Calculated properties

Task: estimate the WC result for Fe3Ni2Pd3 (space group Cmmm) (remark: doubtful: it includes the strain energy of another functional's geometry).
Answer: Fe3Pd5–Fe3Ni5 mixing energy (Cmmm endmembers as reference) 31.63 meV per atom